DFT results

crystal; space group; system; theory; result
BeCu₂SnSeS₃; P1; at a pressure of 10 GPa; r2SCAN; lowest optical-branch frequency at the BZ center (negative for an imaginary mode) 65.14 cm⁻¹
RuAl₄; P-6m2; -; r2SCAN; electronic DOS in a window of about ±0.2 eV centered on the Fermi energy 0.406 states/eV per atom